{"compound": "MnPd3O4", "space_group": "Pm-3n, #223", "method": "PBE+U", "enthalpy of formation [eV per atom]": -1.07}
{"compound": "Ga2B4N3P3", "space_group": "P3m1, #156", "method": "rev-vdW-DF2", "enthalpy of formation [eV per atom]": 0.18}
{"compound": "Cd5HgS6", "space_group": "Cm, #8", "method": "PET-OMat-S (machine-learned potential)", "enthalpy of formation [eV per atom]": -0.56}
{"compound": "Sr2AlNbO6", "space_group": "P4/mmm, #123", "method": "SevenNet-0 (machine-learned potential)", "enthalpy of formation [eV per atom]": -2.93}
{"compound": "Pb2HfTiO6", "space_group": "Amm2, #38", "method": "SevenNet-l3i5 (machine-learned potential)", "enthalpy of formation [eV per atom]": -2.43}
{"compound": "Zr3GeO8", "space_group": "P4/mmm, #123", "method": "LDA", "enthalpy of formation [eV per atom]": -3.13}
{"compound": "ordered GaP0.25As0.75", "space_group": "Amm2, #38", "method": "LDA", "enthalpy of formation [eV per atom]": -0.34}
{"compound": "Gd2Pd2Cd", "space_group": "P4/mbm, #127", "method": "PBE+U", "enthalpy of formation [eV per atom]": -0.75}
{"compound": "WHf2TiS5Se3", "space_group": "Pm, #6", "method": "MACE-MPA-0 (machine-learned potential)", "remark": "doubtful: it includes the strain energy of another functional's geometry", "enthalpy of formation [eV per atom]": -1.08}
{"compound": "CaPbTi2O5Te", "space_group": "Amm2, #38", "method": "SevenNet-l3i5 (machine-learned potential)", "enthalpy of formation [eV per atom]": -2.32}
{"compound": "InGaSbP", "space_group": "R3m, #160", "method": "PET-OMat-S (machine-learned potential)", "enthalpy of formation [eV per atom]": -0.14}
{"compound": "IrPt", "space_group": "R-3m", "method": "PET-OMat-S (machine-learned potential)", "enthalpy of formation [eV per atom]": 0.08}
{"compound": "ordered Pb2Si0.5Ge2.5", "space_group": "Imm2, #44", "method": "LAK", "remark": "doubtful: it includes the strain energy of another functional's geometry", "enthalpy of formation [eV per atom]": 0.26}
{"compound": "Si3CO8", "space_group": "Cmmm, #65", "method": "r2SCAN", "remark": "doubtful: it includes the strain energy of another functional's geometry", "enthalpy of formation [eV per atom]": -1.93}
{"compound": "ordered WS0.25Se1.75", "space_group": "Pm, #6", "method": "PBE+D3(BJ)", "enthalpy of formation [eV per atom]": -0.60}
{"compound": "NbSi", "space_group": "Cmmm, #65", "method": "TPSS", "enthalpy of formation [eV per atom]": -0.37}
{"compound": "Ge3HfSn2S9", "space_group": "Cmmm, #65", "method": "PET-OMat-S (machine-learned potential)", "enthalpy of formation [eV per atom]": -0.14}
{"compound": "ScGe2SbSe5", "space_group": "P3m1, #156", "method": "LDA", "enthalpy of formation [eV per atom]": -0.64}
{"compound": "ordered Ga0.8Al0.2P", "space_group": "I-4m2, #119", "method": "LDA", "enthalpy of formation [eV per atom]": -0.47}
{"compound": "Pt2Ni2SiGe3", "space_group": "Pm", "method": "PBEsol", "enthalpy of formation [eV per atom]": -0.49}
{"compound": "δ′-NbN", "space_group": "P63/mmc", "method": "PBE", "remark": "doubtful: it includes the strain energy of another functional's geometry", "enthalpy of formation [eV per atom]": -1.23, "experiment": "NbN (phase not stated): formation enthalpy = -59 kcal/mol, or -1.28 eV/atom (298 K)"}
{"compound": "InBN2", "space_group": "P3m1, #156", "method": "PET-OMAD-S (machine-learned potential)", "enthalpy of formation [eV per atom]": 0.05}
{"compound": "Fe3CoPt4Ni4", "space_group": "Pmm2, #25", "method": "PBEsol", "remark": "doubtful: it includes the strain energy of another functional's geometry", "enthalpy of formation [eV per atom]": -0.13}
{"compound": "HfMo2CN2", "space_group": "P-3m1, #164", "method": "PBEsol", "enthalpy of formation [eV per atom]": -0.74}
{"compound": "Zn6S5Se", "space_group": "P3m1, #156", "method": "PBEsol", "enthalpy of formation [eV per atom]": -0.78}
{"compound": "InSc3O6", "space_group": "Pm, #6", "method": "PBEsol", "remark": "doubtful: it includes the strain energy of another functional's geometry", "enthalpy of formation [eV per atom]": -3.01}
{"compound": "TiSi3O8", "space_group": "C2, #5", "method": "MS2", "remark": "doubtful: it includes the strain energy of another functional's geometry", "enthalpy of formation [eV per atom]": -2.93}
{"compound": "Pb3SiC2", "space_group": "P3m1, #156", "method": "LDA", "enthalpy of formation [eV per atom]": 0.83}
{"compound": "GeC3", "space_group": "P-4m2, #115", "method": "SCAN", "enthalpy of formation [eV per atom]": 0.85}
{"compound": "Cr2PGe", "space_group": "P-6m2", "method": "PBE", "enthalpy of formation [eV per atom]": -0.25}
{"compound": "In2Al2PAs3", "space_group": "R3m, #160", "method": "LDA", "enthalpy of formation [eV per atom]": -0.32}
{"compound": "VTiSi2", "space_group": "Pmmm, #47", "method": "LDA", "enthalpy of formation [eV per atom]": -0.48}